{"compound": "As2CaPd2Sc", "space_group": "P-3m1", "method": "GGA-PBEsol", "volume [Å³ per atom]": 18.6}
{"compound": "TaCo", "space_group": "Pmma", "system": "on the lattice of TaIr", "method": "r2SCAN+rVV10", "density of states within about 0.4 eV of the Fermi level [states/eV per atom]": 1.060}